DFT results

[transition-state theory on rev-vdW-DF2//r2SCAN+rVV10] amorphous Al₂O₃ with 7.2 OH/nm², BCl3 adsorbed, 1.11 nm² periodic slab, gas held at 10 Pa (remark: not checked against measurements; includes a surface proton's move; one patch of a glass that a learned potential made; the slab has a lower form): log10 of the fractional coverage of physisorbed or chemisorbed intact molecules in equilibrium with the gas at 250 °C, not counting reactions = 0.0
[transition-state theory on optB88-vdW//r2SCAN+rVV10] bare TiN(100) surface, trimethylaluminium adsorbed, 1.16 nm² periodic slab, gas held at 10 Pa (remark: not checked against measurements): log10 of the fractional coverage of physisorbed or chemisorbed intact molecules in equilibrium with the gas at 250 °C, not counting reactions = 0.0
[transition-state theory on ωB97M-V//r2SCAN+rVV10] amorphous SiO₂ with 4.1 OH/nm², tricarbonyl(trimethylenemethane)ruthenium adsorbed on a full inhibitor layer of butanoic acid (bound by nPrCOOH + OH* → C4H7O2* + H2O; 3.4 per nm²), 1.45 nm² periodic slab, gas held at 10 Pa (remark: not checked against measurements; one patch of a glass that a learned potential made; the slab has a lower form; with estimated vibrations): log10 of the fractional coverage of physisorbed or chemisorbed intact molecules in equilibrium with the gas at 250 °C, not counting reactions = -7.2
[transition-state theory on ωB97M-V//r2SCAN+rVV10] amorphous Si3N4 with 4.3 NH2 and 4.3 NH per nm², carrying the product of N-H* + Ru(EtCp)(dmpd) → N-Ru(EtCp)* + Hdmpd, H2 adsorbed, 1.16 nm² periodic slab, gas held at 10 Pa (remark: not checked against measurements; includes a rearrangement of the surface; one patch of a glass that a learned potential made; the precursor's own reaction is doubtful; the reference surface relaxed to a lower form; the slab has a lower form): log10 of the fractional coverage of physisorbed or chemisorbed intact molecules in equilibrium with the gas at 250 °C, not counting reactions = -8.5
[transition-state theory on r2SCAN+rVV10] bare W(110) slab, HfI4 adsorbed on a full inhibitor layer of aniline (bound by aniline → C6H6N* + ½ H2; 2.0 per nm²), 1.48 nm² periodic slab, gas held at 10 Pa (remark: not checked against measurements; the inhibitors move aside, over an unknown barrier; with estimated vibrations): log10 of the fractional coverage of physisorbed or chemisorbed intact molecules in equilibrium with the gas at 250 °C, not counting reactions = 0.0
[transition-state theory on HSE06-D3(BJ)//r2SCAN+rVV10] amorphous HfO₂ with 6.7 OH/nm², MoCl5 adsorbed on a full inhibitor layer of butylphosphonic acid (bound by BuPO3H2 + OH* → PC4H10O3* + H2O; 3.3 per nm²), less one molecule per cell,, 1.19 nm² periodic slab, gas held at 10 Pa (remark: not checked against measurements; one patch of a glass that a learned potential made; with estimated vibrations): log10 of the fractional coverage of physisorbed or chemisorbed intact molecules in equilibrium with the gas at 400 °C, not counting reactions = -4.0
[transition-state theory on optB88-vdW//r2SCAN+rVV10] bare Ru(0001) slab, tetrakis(dimethylamido)titanium adsorbed on a full inhibitor layer of acetic acid (bound by AcOH → C2H3O2* + ½ H2; 7.6 per nm²), less one molecule per cell,, 1.57 nm² periodic slab, gas held at 10 Pa (remark: not checked against measurements; with estimated vibrations): log10 of the fractional coverage of physisorbed or chemisorbed intact molecules in equilibrium with the gas at 250 °C, not counting reactions = -8.5
[transition-state theory on rev-vdW-DF2//r2SCAN+rVV10] bare Mo(110) slab, MoO2Cl2 adsorbed on a full inhibitor layer of acetic acid (bound by AcOH → C2H3O* + O* + ½ H2; 3.9 per nm²), less one molecule per cell,, 1.54 nm² periodic slab, gas held at 10 Pa (remark: not checked against measurements; with estimated vibrations): log10 of the fractional coverage of physisorbed or chemisorbed intact molecules in equilibrium with the gas at 400 °C, not counting reactions = 0.0